Calculations on the band of the rock of CH3 bonded to Si (the highest in wavenumber of 3 such; 3 modes per cell) at the reacting site after the step O-H* + SiMe3(NMe2) → O-SiMe3* + HNMe2 on alpha-quartz SiO$_{2}$(0001) carrying 9.7 geminal silanols per square nanometre (lateral cell size 1.4 nm²) with r²SCAN+rVV10 (remark: such values missed their lab check in r2SCAN+rVV10; the product may have lower forms) yield a harmonic wavenumber of the band's lowest mode of 861 cm-1, a harmonic wavenumber of the band's highest mode of 873 cm-1, a harmonic wavenumber (as seen by a field normal to the surface) of 872 cm-1 and a harmonic wavenumber (as seen by a field parallel to the surface) of 867 cm-1.